{"formula": "corundum-type Ti2O3", "xc": "GGA-PBEsol", "density of states within about 0.4 eV of the Fermi level [states/eV per atom]": 0.464}
{"formula": "SnPtSe4", "sg": "P-3m1", "case": "neutral Sn interstitial, 24-atom cell", "xc": "optB88-vdW", "density of states within about 0.4 eV of the Fermi level [states/eV per atom]": 0.338}
{"formula": "orthorhombic NiCo3Si8", "sg": "No. 65", "case": "germanium substitutional on silicon (next to 2 Co and 2 Ni), 6.25% Ge", "xc": "GGA-PBEsol", "density of states within about 0.4 eV of the Fermi level [states/eV per atom]": 0.268}
{"formula": "hexagonal Nb2TaZrN4", "sg": "No. 187", "case": "neutral zirconium-on-niobium antisite, 32-atom cell", "xc": "GGA-PBEsol", "density of states within about 0.4 eV of the Fermi level [states/eV per atom]": 0.267}
{"formula": "hexagonal TiWSi2", "sg": "No. 187", "case": "hafnium substitutional on tungsten, 1 in 9", "xc": "r²SCAN", "density of states within about 0.4 eV of the Fermi level [states/eV per atom]": 0.479}
{"formula": "Cu3SbSe4", "sg": "I-42m", "case": "Sn substituting for Sb, 1 in 4", "xc": "GGA-PBEsol", "density of states within about 0.4 eV of the Fermi level [states/eV per atom]": 0.386}
{"formula": "tetragonal Ga5CoY", "sg": "No. 123", "xc": "GGA-PBE", "density of states within about 0.4 eV of the Fermi level [states/eV per atom]": 0.352}
{"formula": "tetragonal Fe2RbAs2", "sg": "No. 139", "xc": "GGA-PBEsol", "density of states within about 0.4 eV of the Fermi level [states/eV per atom]": 0.779, "spin polarisation near the Fermi level [%]": -55.58, "largest spin moment on one atom [μB]": 0.829}
{"formula": "Mn2AgAl", "sg": "P4/mmm", "xc": "GGA-PBEsol", "remark": "not the ground state", "density of states within about 0.4 eV of the Fermi level [states/eV per atom]": 0.802, "spin polarisation near the Fermi level [%]": -33.73, "largest spin moment on one atom [μB]": 2.698}
{"formula": "hexagonal Al5Rh2", "sg": "No. 194", "case": "neutral vacant aluminum site (next to 8 Al and 4 Rh), 28-atom cell", "xc": "GGA-PBEsol", "density of states within about 0.4 eV of the Fermi level [states/eV per atom]": 0.310}
{"formula": "hexagonal WNbS2Se2", "sg": "No. 187", "xc": "optB88-vdW", "density of states within about 0.4 eV of the Fermi level [states/eV per atom]": 0.401}
{"formula": "FeSi-type AlPt", "case": "neutral vacant platinum site, 32-atom cell", "xc": "GGA-PBEsol", "density of states within about 0.4 eV of the Fermi level [states/eV per atom]": 0.245}
{"formula": "CaGa", "sg": "Cmcm", "case": "Sn substituting for Ga, 25% Sn", "xc": "GGA-PBE", "density of states within about 0.4 eV of the Fermi level [states/eV per atom]": 0.549}
{"formula": "orthorhombic Rh5Ti3", "sg": "No. 55", "case": "hafnium substitutional on titanium (12-fold site), 8.33% Hf", "xc": "LDA", "density of states within about 0.4 eV of the Fermi level [states/eV per atom]": 0.533}
{"formula": "Ti4AlSi3", "sg": "Pm", "case": "Ga substituting for Si (site 2 of 3), 16.7% Ga", "xc": "r²SCAN", "density of states within about 0.4 eV of the Fermi level [states/eV per atom]": 0.534}
{"formula": "rhombohedral Co7Mo3Ti3", "sg": "No. 160", "case": "iron substitutional on cobalt (next to 6 Co), 14.3% Fe", "xc": "GGA-PBEsol", "density of states within about 0.4 eV of the Fermi level [states/eV per atom]": 1.282, "spin polarisation near the Fermi level [%]": -1.20, "net spin moment of the cell [μB]": 1.578, "largest spin moment on one atom [μB]": 1.149}